Computed values

With rev-vdW-DF2, we obtain for the reaction RuCl2(CO)3* → RuCl(CO)3* + Cl* on Ru/Si-terminated CsCl-type RuSi(110) precovered with 6.2 CH3 per nm² (0.97 nm² cell) (remark: this method missed its lab check on clean surfaces' barriers; the surface itself rearranges; the layer rearranges into a higher form than its reference, and a lower one may exist; an adsorbed state may be short-lived; the barrier may be too high, as the path starts above the reactants' lowest state; the saddle has no imaginary mode on a rigid slab) an E$_{a}$ from the adsorbed reactant of 0.76 eV.

With r2SCAN with HSE06 band edges, we obtain for a Se-for-O substitution in inverse spinel SnZn$_{2}$O$_{4}$ (P4$_{1}$22, tetragonal) (site 8d, coordination Zn ×3, Sn ×1, d$_{avg}$ = 2.04 Å) a zero-phonon transition energy for electron capture by the q = +1 defect of 1.79 eV, a relaxation energy for electron capture in charge state +1 of 0.64 eV, an average phonon energy for electron capture in charge state +1 of 55 meV, a lower bound on the HR factor for electron capture at charge +1 of 11.7, a classical barrier for nonradiative electron capture in the +1 charge state of 0.52 eV and a full width at half maximum of the emission band at room temperature for electron capture at charge +1 of 0.50 eV.